gas-phase fragmentation of the IrCl3(OH)⁻ anion to Cl⁻ and neutral IrCl2(OH) by ωB97M-V//ωB97X-D3(BJ) (remark: not checked against measurements; a ground state's spin is unsure) => ΔE_diss(0 K) 3.13 eV
wurtzite-type GaN with ytterbium substituted on 33.3% of the cation sites, fully relaxed Ga32Yb16N48 supercell, one special quasi-random structure by r²SCAN+rVV10 (remark: not checked against measurements) => k_t² 11.6 %
gaseous GaMe2(SiCl3), name: dimethyl(trichlorosilyl)gallium by binary-encounter-Bethe (BEB) theory on Hartree-Fock orbitals with an ωB97M-V threshold (remark: not checked against measurements) => maximum total electron-impact ionization cross section 20.4 Å², electron energy at which the ionization cross section peaks 72 eV
otherwise H-covered Si(110), band of the bend of SiH bonded to two Cl and Si (the higher in wavenumber of 2 such; one mode per cell) at the reacting site after the step SiH2Cl2(g) → SiHCl2* + H* (at two bonded surface atoms (bare Si and bare Si)), 1.3 nm² cell by DFT (PBEsol) (remark: not checked against measurements; the product may have lower forms) => surface-normal component of the infrared intensity per cell 0.1 km/mol